Simulation summary

Calculations on the neutral Ga vacancy (next to 1 Ga, 2 S and 1 Se) in In2Ga2SSe3 (space group Pm) (32 atoms per supercell) with DFT (LDA) (remark: doubtful) yield a net magnetic moment of the simulation cell (spin only) of 0.031 μB and a maximum local spin moment of 0.003 μB.
With HSE12s, we obtain for Zr2CoNi2PdGe3 (space group Amm2) a theoretical Eg of 0.00 eV.
With DFT-r2SCAN, we obtain for the neutral Zn vacancy (6-fold site) in LaAu9Zn3 (space group P-1) (26 atoms per supercell) an avg. 1NN radial relaxation around the defect (+ outward, − inward) of -0.099 Å and a maximum host-atom displacement of 0.152 Å.
With DFT-PBEsol, we obtain for the (100) surface of Ti2Au3 (space group P4/nmm) (10.1 Å film) an electron work function of 4.19 eV.